## clean Ir(111) surface, surface Ir atom (bonded to 9 Ir, and to N of the adsorbate; 0.2 Å above the adsorbate-free surface's top heavy atom) beside intact adsorbed NF3, θ = 0.98 nm⁻²
r²SCAN ΔSCF on r²SCAN+rVV10 geometries results
remark: its lab check passed, but had no case like this; at best metastable, as a reacted form is lower
binding energy of the Ir 4f7/2 photoemission line (zero at the Fermi level, calibrated using one measured line): 60.79 eV
Ir 4f7/2 binding energy shift relative to the substrate peak: -0.02 eV
ΔBE_initial(Ir 4f7/2) vs. substrate peak: -0.15 eV
final-state contribution to the Ir 4f7/2 core-level shift relative to the substrate peak: 0.13 eV